r²SCAN predicts that tetragonal ZnGa₂GeN₄ in P4̄2m (temperature: 300, carriers: holes, doping: 19) has a hole mobility μ_h at room temperature along the second-highest-mobility axis (AMSET) of 105 cm² V⁻¹ s⁻¹, a polar optical phonon (POP) fraction of intrinsic hole scattering at room temperature of 89 %, a μ_p from AMSET at room temperature and 10¹⁹ holes/cm³ of 55 cm² V⁻¹ s⁻¹, an AMSET electrical conductivity at room temperature for a hole concentration of 10¹⁹ cm⁻³ of 87 S/cm, a peak p-type ZT at room temperature with an assumed lattice thermal conductivity of 0.22 and a hole deformation potential Ξ_h of 1.4 eV.